Calculated properties

With PBEsol, we obtain for BaIrNiAu (R3m, no. 160) (keeping the BaIrNiCu lattice) a calculated electronic band gap of 0.0 eV. Calculations on Y2Ir2Li (Immm, no. 71) with N12 yield a heat of formation of -0.5 eV/atom.